Calculated properties

(2×1)-reconstructed Si0.5Ge0.5(100) with each dimer atom capped by a single H, C atom (in C7H7O; bonded to H and 2 C; one of 5 alike) of reacted benzaldehyde (turned into C7H7O (with H from the slab, on Si)), adsorbed at a surface density of 0.82 × 10¹⁴ per cm² by r²SCAN ΔSCF on r²SCAN+rVV10 geometries (remark: not checked against measurements; one random arrangement of the alloy; other products may be lower) → core-level C 1s binding-energy shift (relative to C bonded to H and 2 C in gaseous benzaldehyde, 1.38 and 1.39 Å from its heavy neighbours) -1.52 eV, initial-state part of the C 1s shift (relative to C bonded to H and 2 C in gaseous benzaldehyde, 1.38 and 1.39 Å from its heavy neighbours) -0.23 eV, final-state (screening) part of the C 1s shift (relative to C bonded to H and 2 C in gaseous benzaldehyde, 1.38 and 1.39 Å from its heavy neighbours) -1.29 eV
amorphous SiO2 with 4.1 OH per nm², C atom (in C4H11O2Si; bonded to 2 H, C and Si) of the adsorbed product of the step O-Si(nPr)(OMe)2* + H2O → O-Si(nPr)(OH)(OMe)* + MeOH (earlier: Si(nPr)(OMe)3 binds at O-H and loses OMe as MeOH), coverage 0.69 per nm² by PBEsol ΔSCF on r²SCAN+rVV10 geometries (remark: not checked against measurements; one small patch, and a learned potential made the glass; the surface is metastable, as it has a lower form; the product may have lower forms) → core-level C 1s binding-energy shift (relative to C bonded to 2 H, C and Si in gaseous Si(nPr)(OMe)3) -0.19 eV
(2×2) phase of fcc-site O on Ir(111) at 1/4 ML coverage, C atom (bonded to 3 F and C) of intact adsorbed CF3COOH, adsorbed at a surface density of 0.98 × 10¹⁴ per cm² by PBEsol ΔSCF on r²SCAN+rVV10 geometries (remark: not checked against measurements; at best metastable, as a reacted form is lower; a bond of the surface opens) → core-level C 1s binding-energy shift (relative to C bonded to 3 F and C in gaseous CF3COOH, after adding the adsorbate-free surface's work function) -2.21 eV
nitrided SiO2 film on a 4H-SiC(11-20) substrate, C atom (bonded to 1 H at 1.08 Å and 3 Si at 1.86 to 1.87 Å; bonded to the added H; 3.9 Å into the 4H-SiC from the interface) at a Si vacancy with added 4 H (charge 0; 1.9 Å into the 4H-SiC from the interface) in a stack by PBEsol ΔSCF on HSE06 geometries (remark: atoms' shifts narrowly missed their lab check; one small model of the interface) → core-level C 1s binding-energy shift (relative to the mean line inside the 4H-SiC without the defect) -0.08 eV, initial-state part of the C 1s shift (relative to the mean line inside the 4H-SiC without the defect) -0.36 eV, final-state (screening) part of the C 1s shift (relative to the mean line inside the 4H-SiC without the defect) 0.28 eV
(2×2)-O/Ru(0001) (0.25 ML, hcp hollow), C atom (in CH3; bonded to 3 H, and to Ru of the surface) of reacted HfCp2Me2 (split into C11H13Hf (on O) and CH3 (on Ru)), adsorbed at a surface density of 0.99 × 10¹⁴ per cm² by PBEsol ΔSCF on r²SCAN+rVV10 geometries (remark: not checked against measurements; other products may be lower) → core-level C 1s binding-energy shift (relative to C bonded to 3 H and Hf in gaseous HfCp2Me2, after adding the adsorbate-free surface's work function) -0.56 eV
bare monoclinic HfO2(001), C atom (bonded to 2 C and N) of intact adsorbed aniline, coverage 0.95 per nm² by r²SCAN ΔSCF on r²SCAN+rVV10 geometries (remark: not checked against measurements; the surface is metastable, as it has a lower form) → core-level C 1s binding-energy shift (relative to C bonded to N and 2 C in gaseous aniline) 0.17 eV, initial-state part of the C 1s shift (relative to C bonded to N and 2 C in gaseous aniline) 1.33 eV, final-state (screening) part of the C 1s shift (relative to C bonded to N and 2 C in gaseous aniline) -1.16 eV
amorphous Al2O3 with 7.2 OH per nm², C atom (in C3H7Cl2Si; bonded to 2 H and 2 C) of reacted Si(nPr)Cl3 (split into C3H7Cl2Si (on O) and Cl (with no bond to the surface)), coverage 0.90 per nm² by r²SCAN ΔSCF on r²SCAN+rVV10 geometries (remark: not checked against measurements; one small patch, and a learned potential made the glass; the surface is metastable, as it has a lower form; other products may be lower) → core-level C 1s binding-energy shift (relative to C bonded to 2 H and 2 C in gaseous Si(nPr)Cl3) -0.95 eV, initial-state part of the C 1s shift (relative to C bonded to 2 H and 2 C in gaseous Si(nPr)Cl3) -0.26 eV, final-state (screening) part of the C 1s shift (relative to C bonded to 2 H and 2 C in gaseous Si(nPr)Cl3) -0.69 eV
unpassivated silicon (100) in the p(2×2) tilted-dimer structure, C atom (in CO; bonded to O, and to Si of the surface) of reacted Mo(CO)6 (split into C5MoO5 (on Si) and CO (on Si)), adsorbed at a surface density of 0.85 × 10¹⁴ per cm² by r²SCAN ΔSCF on r²SCAN+rVV10 geometries (remark: not checked against measurements; other products may be lower; less sure, as electrons probably drifted into a level that the hole pulls down) → core-level C 1s binding-energy shift (relative to C bonded to O and Mo in gaseous hexacarbonylmolybdenum) -1.65 eV, final-state (screening) part of the C 1s shift (relative to C bonded to O and Mo in gaseous hexacarbonylmolybdenum) -2.97 eV
uncovered (111) face of copper, C atom (bonded to 3 H and C; 2.9 Å above the adsorbate-free surface's top heavy atom) of intact adsorbed AlEt3, adsorbed at a surface density of 1.14 × 10¹⁴ per cm² by RPBE ΔSCF on r²SCAN+rVV10 geometries (remark: not checked against measurements) → core-level C 1s binding-energy shift (relative to C bonded to 3 H and C in gaseous AlEt3, after adding the adsorbate-free surface's work function) -1.39 eV
p(2×1)-O/Mo(110) (0.5 ML, threefold hollow), C atom (in C5MoO5; bonded to O and Mo, and to 3 Mo of the surface) of reacted Mo(CO)6 (split into C5MoO5 (on Mo and O) and CO (on Mo)), adsorbed at a surface density of 0.89 × 10¹⁴ per cm² by PBEsol ΔSCF on r²SCAN+rVV10 geometries (remark: not checked against measurements; other products may be lower) → core-level C 1s binding-energy shift (relative to C bonded to O and Mo in gaseous hexacarbonylmolybdenum, after adding the adsorbate-free surface's work function) -3.27 eV
Si3N4(0001) (β phase, NH2: 6.0 nm⁻², NH: 6.0 nm⁻²), C atom (in C10H24N3W; bonded to N and 3 C; one of 2 alike) of the adsorbed product of the step N-H* + W(NtBu)2(NMe2)2 → N-W(NtBu)2(NMe2)* + HNMe2, adsorbed at a surface density of 0.67 × 10¹⁴ per cm² by HSE06 ΔSCF on r²SCAN+rVV10 geometries (remark: not checked against measurements; the product may have lower forms) → core-level C 1s binding-energy shift (relative to C bonded to N and 3 C in gaseous W(NtBu)2(NMe2)2) -0.87 eV
uncovered (111) face of rhodium, C atom (in C4H9S; bonded to 2 H, C and S) of reacted BuSH (split into C4H9S (on Rh) and H (on Rh)), adsorbed at a surface density of 1.01 × 10¹⁴ per cm² by r²SCAN ΔSCF on r²SCAN+rVV10 geometries (remark: not checked against measurements; other products may be lower) → core-level C 1s binding-energy shift (relative to C bonded to 2 H, C and S in gaseous BuSH, after adding the adsorbate-free surface's work function) -1.34 eV, initial-state part of the C 1s shift (relative to C bonded to 2 H, C and S in gaseous BuSH, after adding the adsorbate-free surface's work function) 1.45 eV, final-state (screening) part of the C 1s shift (relative to C bonded to 2 H, C and S in gaseous BuSH, after adding the adsorbate-free surface's work function) -2.79 eV
unpassivated germanium (100) in the p(2×2) tilted-dimer structure, C atom (in C9H24HfN3; bonded to 3 H and C; C-C 1.51 Å; one of 2 alike) of the adsorbed product of the step Hf(NEtMe)4 → Hf(NEtMe)3* + NEtMe*, adsorbed at a surface density of 0.78 × 10¹⁴ per cm² by HSE06 ΔSCF on r²SCAN+rVV10 geometries (remark: not checked against measurements; the product may have lower forms) → core-level C 1s binding-energy shift (relative to C bonded to 3 H and C in gaseous Hf(NEtMe)4) -0.56 eV
clean RuAl(110), C atom (bonded to 2 C and 2 Co) of intact adsorbed dicobalt hexacarbonyl tert-butylacetylene, adsorbed at a surface density of 1.00 × 10¹⁴ per cm² by r²SCAN ΔSCF on r²SCAN+rVV10 geometries (remark: not checked against measurements; at best metastable, as a reacted form is lower) → core-level C 1s binding-energy shift (relative to C bonded to 2 C and 2 Co in gaseous CCTBA, after adding the adsorbate-free surface's work function) -1.90 eV, initial-state part of the C 1s shift (relative to C bonded to 2 C and 2 Co in gaseous CCTBA, after adding the adsorbate-free surface's work function) 0.07 eV, final-state (screening) part of the C 1s shift (relative to C bonded to 2 C and 2 Co in gaseous CCTBA, after adding the adsorbate-free surface's work function) -1.97 eV
uncovered (110) face of tungsten, C atom (bonded to H and 2 C, and to W of the surface) of intact adsorbed Ru(EtCp)2, adsorbed at a surface density of 0.88 × 10¹⁴ per cm² by PBEsol ΔSCF on r²SCAN+rVV10 geometries (remark: not checked against measurements; partly dissociated, with a bond stretched by over 18%) → core-level C 1s binding-energy shift (relative to C bonded to H, 2 C and Ru in gaseous Ru(EtCp)2, 1.43, 1.43 and 2.18 Å from its heavy neighbours, after adding the adsorbate-free surface's work function) -1.02 eV